Simulation summary

Rb2AgAuCl6 (space group I4/mmm, #139)
functional: r²SCAN+rVV10
m* of holes parallel to the (001) plane: 0.60 m0
hole eff. mass (c direction): 0.39 m0

CaMg6Zn6 (space group Immm, #71)
functional: r²SCAN
imaginary part of the dielectric constant due to interband transitions at 0.5 eV: 120
imaginary part of the dielectric constant due to interband transitions at 0.75 eV: 74
imaginary part of the dielectric constant due to interband transitions at 1 eV: 55
imaginary part of the dielectric constant due to interband transitions at 1.25 eV: 42
imaginary part of the dielectric constant due to interband transitions at 1.5 eV: 40
imaginary part of the dielectric constant due to interband transitions at 2 eV: 20

Ag6NbF12 (space group R-3, #148)
functional: HSE
theoretical bandgap Eg for a single spin orientation: 3.20 eV

Ba2AsF7 (space group C2/c, #15)
functional: HSE
theoretical band-gap energy: 6.98 eV